Computed values

MoRu (Pm-3m), keeping the VRu lattice
functional: revTPSS
density of states within about 0.2 eV of the Fermi energy: 1.807 states/eV per atom
Fermi-surface average of vF: 3.794 10⁵ m/s

AuMn2Zn (I-4m2)
functional: r2SCAN+rVV10
remark: not the ground state
density of states within about 0.2 eV of the Fermi energy: 0.579 states/eV per atom
Fermi-surface average of vF: 4.862 10⁵ m/s
spin polarization near EF: -48.58 %
largest single-site spin moment (m_max): 4.049 Bohr magnetons

ZrIrRhNi (Pmmm)
functional: HSEsol
density of states within about 0.2 eV of the Fermi energy: 0.623 states/eV per atom
Fermi-surface average of vF: 4.581 10⁵ m/s

MgLaNi2P2 (P-3m1), -0.5% (11-20) biaxial strain
functional: MS0
density of states within about 0.2 eV of the Fermi energy: 0.427 states/eV per atom
elastic strain energy: 0.639 meV per atom
mean in-plane normal stress in the tension-positive convention: -1.217 GPa

Ti2Ru3Al (P4/mmm)
functional: DFT-r2SCAN
density of states within about 0.2 eV of the Fermi energy: 0.422 states/eV per atom

Cu2Zn3 (R-3m)
functional: DFT (LDA)
density of states within about 0.2 eV of the Fermi energy: 0.206 states/eV per atom

AlZrSiN (P63mc)
functional: HISS
density of states within about 0.2 eV of the Fermi energy: 0.453 states/eV per atom

cubic BaFeO3, under 1.5 GPa pressure
functional: DFT-HSE06
density of states within about 0.2 eV of the Fermi energy: 0.089 states/eV per atom
spin polarization near EF: 100 %
largest single-site spin moment (m_max): 3.709 Bohr magnetons

V6PtCd (Pm-3)
functional: r2SCAN+D3(BJ)
remark: doubtful: the average over energy may be far from the value at the Fermi level itself, and can even change the other way
density of states within about 0.2 eV of the Fermi energy: 1.240 states/eV per atom

LiScCu4 (F-43m)
functional: LAK
density of states within about 0.2 eV of the Fermi energy: 0.624 states/eV per atom

Zr2AuAs4 (P-4m2)
functional: DFT-r2SCAN
density of states within about 0.2 eV of the Fermi energy: 0.208 states/eV per atom

LaCu4In (Cmmm)
functional: DFT-r2SCAN
density of states within about 0.2 eV of the Fermi energy: 0.506 states/eV per atom
Drude plasma energy ħω_p averaged over directions: 4.888 eV
⟨ρλ⟩ (orientational average): 11.90 10⁻¹⁶ Ω m²